Simulation summary

| Formula | Case | Theory | Shortest bond from adsorbate H to surface Rh [Å] |
|---|---|---|---|
| atomic H adsorbed on Si-terminated MnP-type RhSi(011) (axes b < a < c) precovered with 20.2 Rh per nm² | 1.58 nm² cell | rev-vdW-DF2 | 1.86 |